Computed values

DFT-r2SCAN predicts that In4La3Rh2 [P-6] has an avg. Im ε_inter for λ from 800 to 2500 nm of 31.
DFT-r2SCAN predicts that InN2PTi4 [P-6m2] has an avg. Im ε_inter for λ from 800 to 2500 nm of 38.
DFT-r2SCAN gives NiSnTb [Pnma] an avg. Im ε_inter for λ from 800 to 2500 nm of 21.
DFT-r2SCAN predicts that Ga3La2Pd [Fmmm] has an avg. Im ε_inter for λ from 800 to 2500 nm of 34.